DFT results

formula	symmetry	case	functional	Seebeck coefficient with 10¹⁹ holes per cm³ at 600 K by AMSET [μV/K]	peak power factor with holes at 600 K by AMSET [μW/(cm K²)]	peak power factor with holes at 600 K by AMSET along the best axis [μW/(cm K²)]	ratio of the best axis's peak power factor with holes at 600 K by AMSET to the worst axis's at that doping	peak figure of merit with holes at 600 K for an assumed lattice
Mg₂S₃Zn	Cmc2₁	temperature: 600, bands: hse06, carriers: holes, doping: 19	AMSET without the carriers' screening of phonons (r²SCAN's bands fitted to HSE06's, with spin-orbit coupling)	494	7.3	8.7	1.3	0.32
CsN₂P	Cmce	temperature: 600, bands: hse06, carriers: holes, doping: 19	AMSET without the carriers' screening of phonons (r²SCAN's bands fitted to HSE06's, with spin-orbit coupling)	496	3.8	10.3	1000	0.20
BaSiP2	I-42d	temperature: 600, bands: hse06, carriers: holes, doping: 19	AMSET without the carriers' screening of phonons (r²SCAN's bands fitted to HSE06's, with spin-orbit coupling)	328	5.1	7.1	1.8	0.25
CdInSbTe	Pca2₁	temperature: 600, bands: hse06, carriers: holes, doping: 19	AMSET without the carriers' screening of phonons (r²SCAN's bands fitted to HSE06's, with spin-orbit coupling)	359	14.2	16.4	1.3	0.59